* RbCsMgBrCl3 in I4mm, +3% biaxial strain in the (001) plane, other dimensions held: DFT-PBEsol softest optical mode frequency at q = 0 (negative if unstable) 43.60 cm⁻¹
* ordered PbZn2S2.5Se0.5 in R3m, no. 160, with the lattice vectors of Hg2Zn4S5Se: DFT-HSE06 softest optical mode frequency at q = 0 (negative if unstable) -45.19 cm⁻¹
* CrMo2W in F-43m, no. 216: DFT-r2SCAN softest optical mode frequency at q = 0 (negative if unstable) 187.2 cm⁻¹
* Nb6W in C2/m, no. 12: MACE-MPA-0 (machine-learned potential) softest optical mode frequency at q = 0 (negative if unstable) 92.95 cm⁻¹
* ordered Ta0.5Nb0.5W0.5Mo0.5 in I4/mmm, no. 139, (001)-plane biaxial strain: -1%: MACE-MPA-0 (machine-learned potential) softest optical mode frequency at q = 0 (negative if unstable) 124.1 cm⁻¹
* Li4HF3 in Pm-3m: DFT-HSE06 softest optical mode frequency at q = 0 (negative if unstable) 243.4 cm⁻¹
* Ag2MgSe4Ti in I-4, no. 82: DFT-PBEsol softest optical mode frequency at q = 0 (negative if unstable) 22.76 cm⁻¹, mean electronic dielectric constant ε_∞ 8.848, static refractive index n(0) averaged over directions 2.974
* GaO6ScW in P-31c, no. 163, with the lattice vectors of ScInWO6: MACE-MPA-0+D3(BJ) (machine-learned potential) softest optical mode frequency at q = 0 (negative if unstable) 58.25 cm⁻¹
* CaYIr4 in F-43m, +2% biaxial strain in the (001) plane: DFT-PBEsol softest optical mode frequency at q = 0 (negative if unstable) 62.51 cm⁻¹
* Cu3LiO2 in P2, no. 3: DFT-PBEsol softest optical mode frequency at q = 0 (negative if unstable) 50.74 cm⁻¹
* SSeSi in C2/m, no. 12: rVV10 softest optical mode frequency at q = 0 (negative if unstable) 63.12 cm⁻¹
* H2In2O2SSe in Pm, no. 6: DFT-r2SCAN softest optical mode frequency at q = 0 (negative if unstable) 65.24 cm⁻¹, mean electronic dielectric constant ε_∞ 4.676, static refractive index n(0) averaged over directions 2.162
* Ag2CeCl6Cs in R3, no. 146: MACE-MPA-0 (machine-learned potential) softest optical mode frequency at q = 0 (negative if unstable) 29.96 cm⁻¹
* AgBa2F8La in I4/mmm, no. 139: DFT-r2SCAN softest optical mode frequency at q = 0 (negative if unstable) 42.59 cm⁻¹, mean electronic dielectric constant ε_∞ 2.420, static refractive index n(0) averaged over directions 1.556, birefringence n_∥ − n_⊥ relative to the optic axis 0.000
* ordered Ge0.5Si2Sn0.5C2 in I-4, no. 82, +0.75% [001] uniaxial strain: DFT-r2SCAN softest optical mode frequency at q = 0 (negative if unstable) 178.3 cm⁻¹, directionally averaged lattice thermal conductivity κ_L at 300 K 76.49 W/m-K, phonon thermal conductivity κ_ph in the plane normal to c at 300 K 76.85 W/m-K, phonon thermal conductivity along the c-axis at 300 K 75.75 W/m-K, directionally averaged lattice thermal conductivity at 300 K without isotope scattering 85.59 W/m-K
* CdMg2SeTe2 in C222, on the lattice of CdMg2STe2: DFT-PBEsol softest optical mode frequency at q = 0 (negative if unstable) -33.32 cm⁻¹
* AlMnNiTi in F-43m, no. 216: DFT-r2SCAN softest optical mode frequency at q = 0 (negative if unstable) 259.9 cm⁻¹
* thorianite (thoria), -1.5% [111] uniaxial strain: DFT-PBEsol softest optical mode frequency at q = 0 (negative if unstable) 282.2 cm⁻¹, directionally averaged lattice thermal conductivity κ_L at 300 K 18.48 W/m-K, phonon thermal conductivity κ_ph in the plane normal to c at 300 K 18.07 W/m-K, phonon thermal conductivity along the c-axis at 300 K 19.29 W/m-K, directionally averaged lattice thermal conductivity at 300 K without isotope scattering 18.50 W/m-K; vs experimental value: unstrained ThO2 (Fm-3m): thermal conductivity 13 W/(m K) (300 K, sample density 9.1 g/cm3); unstrained ThO2 (cubic, Fm-3m): thermal conductivity 10 W/(m K) (ceramic, 293 K); unstrained ThO2 (fcc, Fm-3m): thermal conductivity 9.7 W/(m K) (298 K)
* CuLi2 in I4/mmm, no. 139: DFT-PBEsol softest optical mode frequency at q = 0 (negative if unstable) 218.7 cm⁻¹, phonon-induced electrical resistivity parallel to the basal plane at 300 K 7.049 μΩ-cm, c-axis resistivity due to electron-phonon scattering at 300 K 13.39 μΩ-cm, total EPC strength λ 0.398, mean free path of electrons at 300 K 10.82 nm
* Ge2Ir3Pd3Si in Amm2, no. 38: MACE-MPA-0 (machine-learned potential) softest optical mode frequency at q = 0 (negative if unstable) 33.28 cm⁻¹
* Be3Cu5S6Se2 in P3m1: MACE-MPA-0 (machine-learned potential) softest optical mode frequency at q = 0 (negative if unstable) 29.12 cm⁻¹
* AgAuNa2Se2 in P-6m2, no. 187: PET-OMat-S (machine-learned potential) softest optical mode frequency at q = 0 (negative if unstable) 17.98 cm⁻¹
* Na2AcLuS4 in P2/m, on the lattice of Na2AcLuSe4: DFT-PBEsol softest optical mode frequency at q = 0 (negative if unstable) 31.55 cm⁻¹
* AlHf2Ti in P4/mmm, no. 123: MACE-MPA-0 (machine-learned potential) softest optical mode frequency at q = 0 (negative if unstable) 81.28 cm⁻¹